Crystal; Space group; Case; Method; Remark; Result
gas-phase negative ion formation via e⁻ + SiH2I2 → SiH2I⁻ + I; -; -; B2GP-PLYP-D3(BJ)//ωB97X-D3(BJ); not checked against measurements; thermochemical threshold E_th(0 K) 0.98 eV
cubic Ir; Fm-3m; iodine diffusing interstitially, I kicks out Ir and takes its lattice site en route; RPBE on rescaled r²SCAN geometries; "not checked against measurements; the small cell strains the interstitial, raising its energy; the small cell strains the saddle, raising its energy"; "migration barrier for 3D diffusion without ZPE correction 1.56 eV; energy barrier to diffusion in 3D with zero-point vibrational energy from r2SCAN 1.55 eV"
aqueous-phase Si–N bond breaking by NH3 in silicon nitride modeled by the Si(NHSiH3)2(OH)-NHSiH3 cluster; -; 3 extra explicit H2O, [etchant] = 1 M, associative pathway; ωB97M-V/C-PCM//B3LYP-D4; this method missed its lab check; "G_rel of the reactant complex (RC) at 25 °C, with the infinitely separated reactants set to zero 30.0 kJ/mol; G_rel of the 1st TS (forming Si–N bond, 25 °C, zero at separated reactants) 104.0 kJ/mol; free energy ΔG of the reaction intermediate referenced to infinitely separated reactants (adduct, 25 °C) 98.1 kJ/mol; Gibbs energy ΔG of the post-reactive complex relative to the reactants at infinite separation (25 °C) 31.6 kJ/mol"
otherwise H-saturated Si(110) surface; -; band of the Si-H stretch of SiH bonded to three Si (one mode per cell) at the reacting site after the step SiH4(g) → SiH3* + H* (at two bonded surface atoms (bare Si and bare Si)), cell area 1.3 nm²; r²SCAN+rVV10; the product may have lower forms; "average interatomic distance in the bonds that stretch 1.496 angstrom; Cartesian harmonic force constant k coupling the two atoms along their bond 15.7 eV/Å²"
3C-SiC; F-43m; interstitial C, 3C polytype, charge 0, spin 1, about D2d symmetry, nucleus: Si with 4 C at 1.78 to 1.89 Å, 1.78 Å from the atom with the most spin, mean of 4 alike; HSE; the isotropic part lacks core polarization; "²⁹Si A-tensor principal component of least magnitude -43.4 MHz; ²⁹Si hyperfine parameter A_2 (principal values ordered by magnitude) -43.8 MHz; largest-magnitude principal value of the ²⁹Si hyperfine tensor -56.2 MHz"
CH3C(ads) layer on TaN(10-11) (ε phase, N-term.); -; surface cell area 1.12 nm²; rev-vdW-DF2; "the surface itself rearranges; a forced packing, past saturation"; "work function at a coverage of 11.6 per nm² 3.07 eV; mean Bader charge per adsorbate at 11.6 per nm² -0.28 e"
Cl substituting for Co at the coincidence interface of Si-terminated CoSi2(111) with Ru(0001); -; A = 0.86 nm² per solute, coincidence lattice of 7:13 surface meshes, azimuthal rotation 5.2°, Ru strained by 2% and 2%; RPBE; "not checked against measurements; an idealized interface, with no sites tried inside the Ru"; solute binding energy at the most stable site relative to a substitutional site in bulk CoSi2, negative if bound -1.01 eV
CH3CH(CH3)O adsorbed on N/Ti-terminated TiN(100); -; -; RPBE//rev-vdW-DF2; the same calculation in rev-vdW-DF2 missed its lab check; formation energy (gas-phase references: CH4, H2O, H2) 1.94 eV
C; Fd-3m; Mg on C's site, charge 0, spin 1, about C3v symmetry; HSE; "such values missed their lab check; not corrected for spin contamination"; "D_SS 2302 MHz; magnitude of the zero-field splitting parameter E (spin-spin contribution only) 0.00 MHz"
amorphous In-Ga-Zn oxide (In:Ga:Zn = 1:3:2); -; "Zn atom (neighbours O at 1.95, 1.95, 2.17, 2.17 and 2.21 Å; nearest metal Ga at 2.94 Å), defect-free, quenched sample 2"; r²SCAN ΔSCF; "not checked against measurements; a learned potential made the glass"; Zn 2p binding energy relative to the average for zinc in the defect-free film 0.12 eV
aluminum–silicon co-doped tetragonal HfO2 (P42/nmc), on 6.25% and 3.12% of cation sites respectively, with 1.56% of O sites vacant as compensation; -; no applied stress, one SQS realization with cell contents Hf29Al2SiO63; DFT-LDA; "not checked against measurements; the tetragonal cell is distorted, and is tetragonal only on average"; average high-frequency dielectric constant ε_∞ 4.97
gas-phase reaction Sc(acnac)3 → Sc(acnac)2 + acnac; -; acnac: 4-methylamino-3-penten-2-onato; PBE0-D3(BJ); -; "Sc-N bond length to the leaving ligand in the reactant 2.257 angstrom; Sc-O bond length to the leaving ligand in the reactant 2.075 angstrom; total Mayer-Wiberg bond order to the leaving ligand 0.81; sum of Bader atomic charges over the leaving ligand in the reactant -0.73 e; electronic dissociation energy to frozen fragments 578 kJ/mol"
amorphous In-Zn oxide (In:Zn = 1:2); -; H on metal at interstitial H (charge -1); r²SCAN; "such values missed their lab check, which had only other elements; a learned potential made the glass; some sites may ionize in a larger cell; some sites aren't minima in HSE06; some sites include a lasting rearrangement of the glass; most sites probably have a lower form"; "mean abs(C_Q) for ²H over 8 sites 0.056 MHz; smallest ²H NMR quadrupolar coupling magnitude C_Q in a set of 8 sites 0.031 MHz; ²H C_Q magnitude (max. of 8 sites) 0.079 MHz; 1σ width of the distribution of ²H quadrupolar coupling (C_Q) magnitudes over 8 sites 0.015 MHz"
a-InGaZnO4 (cooling rate 3 K/ps); -; "O atom (bonded to 2 In and 1 Zn; 3.70 Å from the defect) at an O vacancy (charge 0; the missing O was bonded to 2 In and 1 Ga; nearest metals Ga at 1.6 Å, In at 1.8 Å, In at 2.4 Å, Ga at 3.3 Å and Zn at 3.4 Å)"; r²SCAN; "such values missed their lab check; a learned potential made the glass"; "NQCC C_Q for ¹⁷O 4.69 MHz; asymmetry parameter of the nuclear quadrupole interaction 0.70"
dissociative electron ionisation of an isolated HfClBr3 molecule giving neutral HfBr3, Cl⁺ and 2 outgoing electrons; -; -; r²SCAN-D4//ωB97X-D3(BJ); not checked against measurements; thermochemical threshold E_th(0 K) 18.26 eV
H-terminated GaN(0001) apart from the reaction site; -; "reaction C2H5* → H* + C2H4(g) (β-hydride elimination; the group's β H atom goes to a surface Ga atom that is two bonds from its site) at two neighbouring top atoms (Ga-C2H5 and Ga-H), H adatoms at 0.75 per surface atom, 1.05 nm² cell"; HSE06-D3(BJ)//r²SCAN+rVV10; not checked against measurements; "reaction energy to the separated products 1.86 eV; ΔE_rxn (adsorbed products, before desorption) 0.97 eV; desorption energy of the gas-phase product 0.89 eV"